| Formula | Space group | Case | Method | Remark | Result |
|---|---|---|---|---|---|
| HfTa3C2 | #164 | Na_Hf center, x_Na = 16.7% | DFT (LDA) | - | density of states N(E) averaged over approximately E_F ± 0.4 eV 0.529 states/eV per atom |
| CdC2O4 | P21/c | Si substituting for C, 12.5% Si | GW (G₀W₀@r2SCAN) | doubtful: differences from other cells or methods may come from unequal k-meshes, smearings or other settings | theoretical widest band gap in the vicinity of the Fermi level 5.598 eV; theoretical electronic gap between occupied and empty levels 5.598 eV |